Calculated properties

VPd3 on CdSe(0001) by r2SCAN with HSE06 band edges (remark: this method failed its lab check) → n-type Schottky barrier height -0.19 eV, p-type Schottky barrier height 1.60 eV
N substituting for Ge at the NiGe(010)/Ge(001) interface, 1.55×10¹⁴/cm² by DFT-r2SCAN (remark: another sort of site lies lower; the Fermi level reaches a band edge; an idealized interface; this method failed its lab check) → electron barrier height 0.37 eV, hole barrier height -0.01 eV